Task: estimate the LDA result for Br₆SeTl₂ (I4/m) (remark: doubtful).
Answer: directional harmonic mean hole mass ⟨1/mh*⟩⁻¹ 1.633 m₀

Q: What does HSE06 give for NiPd₂Te₆ (P-31m)?
A: The electronic density of states near the Fermi level (within about 0.4 eV) is 0.379 states/eV per atom.

Task: estimate the r2SCAN result for the O₄VW(001) surface (P-42₁m) (slab thickness = 11.1 Å).
Answer: net magnetic moment μ 0.33 μB/atom

Q: What does r2SCAN give for the Ge₆TaTi₂(001) surface (C222) (slab thickness = 20.2 Å)?
A: The average nearest-neighbor distance ⟨dNN⟩ is 2.638 Å, the distance between the top and bottom atomic planes of the slab is 18.27 Å and the shortest interatomic distance is 2.584 Å.

Q: What does HSE06 give for a Sb atom occupying a S lattice site (SbS) (3-fold site) in CuLaS₂ (P2₁/c) (1-in-16 replacement) (remark: doubtful: it includes the strain energy of another functional's geometry)?
A: The energy of substitution is 3.02 eV.

Q: What does LDA give for ordered In₀.₂₅Al₀.₇₅P₀.₅As₀.₅ (P-4m2)?
A: The theoretical largest energy gap near the Fermi level is 1.244 eV and the theoretical energy gap between occupied and unoccupied states is 1.244 eV.

Q: What does PBEsol give for the Fe₂Ge₂Th(101) surface (I4/mmm) (slab thickness = 11.3 Å)?
A: The net magnetic moment μ is 0.34 μB/atom.

Q: What does PET-OMAD-S (machine-learned potential) give for the AlIrRhZn(110) surface (F-43m) (slab thickness = 8.4 Å)?
A: The γ_surf is 2.10 J m-2.

Q: What does EAM (force field) give for Co3PtNi3 (P63/m)?
A: The atomic volume is 11.3 Å3/atom.

Q: What does HSE12 give for a (110)-oriented slab of AlFeHfRh (thickness of about 9 Å, with substitution of the outermost Al by In) (remark: doubtful)?
A: The workfunction is 4.16 eV.

Q: What does r2SCAN give for a N atom occupying an O lattice site (NO) in Cu₂O₂Sr (I4₁/amd) (N doping level: 25%)?
A: The cell spin magnetic moment is 1 Bohr magnetons and the maximum site-projected spin moment is 0.308 Bohr magnetons.

Q: What does PBEsol+DMFT give for a Sc atom occupying a Co lattice site (ScCo) in B2 CoGa (Pm-3m) (1-in-16 replacement)?
A: The largest long-lived d-shell local moment in the paramagnetic state is 0.305 Bohr magnetons and the maximum short-time (τ = 0) d-shell moment is 1.388 Bohr magnetons.

Q: What does LDA give for Hf substituting for Zr in Zr2MoB6 (P6/mmm) (1 in 12) (remark: doubtful: it includes the strain energy of another functional's geometry)?
A: The energy of substitution is -0.04 eV.

Q: What does r2SCAN give for a Re atom occupying a Mn lattice site (ReMn) in MnSb₂Sc₃Zr₃ (P-62m) (Re doping level: 16.7%)?
A: The electronic density of states near the Fermi level (within about 0.4 eV) is 0.849 states/eV per atom, the spin polarization ratio near the Fermi energy is 26.65 %, the cell spin magnetic moment is 12.87 Bohr magnetons and the maximum site-projected spin moment is 3.216 Bohr magnetons.

Q: What does r2SCAN give for the CoV₈(110) surface (I4/mmm) (slab thickness = 18.5 Å)?
A: The average nearest-neighbor distance ⟨dNN⟩ is 2.502 Å, the distance between the top and bottom atomic planes of the slab is 16.39 Å and the shortest interatomic distance is 2.442 Å.

Q: What does HSE12s give for the C₃FeLa₃(001) surface (Cmcm) (slab thickness = 8.2 Å) (remark: doubtful: it includes the strain energy of another functional's geometry)?
A: The γ_surf is 0.92 J m-2.

Q: What does LDA give for the In₃Ir₂Sc₃(10-10) surface (P-62m) (slab thickness = 19.2 Å) (remark: doubtful)?
A: The electronic density of states near the Fermi level (within about 0.2 eV) is 0.618 states/eV per atom.

Q: What does r2SCAN give for Pt substituting for Al (site 1 of 3) in TiAl2 (Cmmm) (1 in 24)?
A: The lattice parameter along the a axis is 3.913 Å, the b-axis lattice constant is 12.11 Å, the unit cell dimension c is 3.966 Å, the avg. dopant–NN distance (12 neighbors) is 2.780 Å and the atomic volume change ΔΩ/Ω0 is -0.347 %.

Q: What does HSE06 give for a neutral Au-on-As antisite (AuAs) in AsAuK₂S₄ (P2₁/m) (pure-element reservoirs, 32-atom supercell) (remark: doubtful: it includes the strain energy of another functional's geometry)?
A: The E_f is 4.37 eV.

Task: estimate the HSE06 result for a neutral In-on-Ga antisite (site 1 of 2) in In4Ga2PAs5 (Pm) (24-atom cell).
Answer: theoretical largest energy gap near the Fermi level 0.777 eV and theoretical energy gap between occupied and unoccupied states 0.777 eV

Task: estimate the HSE06 result for a neutral Lu vacancy (VLu) in Al₃C₃Lu (P6₃/mmc) (pure-element reservoirs, 56-atom supercell) (remark: doubtful: it includes the strain energy of another functional's geometry).
Answer: E_f 7.78 eV

Q: What does PBEsol give for the O₆Ru₂Zn(101) surface (P4₂/mnm) (slab thickness = 8.1 Å)?
A: The γ_surf is 1.33 J m-2.

Q: What does PET-OMat-S (machine-learned potential) give for the Cu₂LaY(110) surface (Fm-3m) (slab thickness = 9.9 Å)?
A: The γ_surf is 0.70 J m-2.

Task: estimate the r2SCAN+D3(BJ) result for ordered Hf₀.₅Zr₀.₅S₃ (Pm).
Answer: density ρ 4.678 g/cm³, average nearest-neighbor distance ⟨dNN⟩ 2.326 Å, lattice parameter along the a axis 5.110 Å, b-axis lattice constant 3.608 Å, unit cell dimension c 8.969 Å and conventional-cell β 97.30 deg

Task: estimate the r2SCAN result for the (101) surface of Zr4Ag (I4/m) (3.6 Å film).
Answer: electronic density of states near the Fermi level (within about 0.2 eV) 1.691 states/eV per atom

Q: What does HSE06 give for the Al₂C₂Cr₃W(11-20) surface (P3m1) (slab thickness = 7.2 Å)?
A: The net magnetic moment μ is 0.77 μB/atom.

Q: What does EAM (force field) give for AlTaTiW (F-43m)?
A: The min. optical phonon freq. at Γ (imag. as negative) is 123.8 cm⁻¹.

Q: What does LDA give for a neutral Si vacancy (site 3 of 7) in Si11C (Pmm2) (48-atom cell, Si-rich) (remark: doubtful: it includes the strain energy of another functional's geometry)?
A: The E_f is 2.78 eV.

Q: What does OFR2 give for Ti5ZnSb2 (I4/mcm) (remark: doubtful: it includes the strain energy of another functional's geometry)?
A: The formation energy from the elements is -0.48 eV/atom.

Task: estimate the HSE06 result for Bi₃Hf₂Sb₃ (Cm).
Answer: atomic volume 26.0 Å3/atom

Task: estimate the HSE06 result for a neutral As vacancy in a sheet of Sb3AsS6 (40-atom cell) (remark: doubtful).
Answer: cell spin magnetic moment 1 Bohr magnetons

Q: What does PBEsol give for GePt₃ (I4/mcm)?
A: The theoretical band gap Eg is 0.00 eV.